Simulation summary

La3Cu4Al4 (space group I-43m); r²SCAN; L*: 80; CIE a*: 0.00; b* value: 2; colour coordinate C* (CIELAB): 2
Ho3Ni6Si2 (space group Im-3m); r²SCAN; L*: 85; CIE a*: -5; b* value: 15; colour coordinate C* (CIELAB): 16